Calculated properties

When Hf5NbPd4Al6 intermetallic (Amm2, orthorhombic) is calculated with r2SCAN meta-GGA (remark: doubtful: the cell and its end members may not have kept one structure), the formation energy referenced to the P-62m phases of Hf3Pd2Al3 and Nb3Pd2Al3 is 5.198 meV/atom.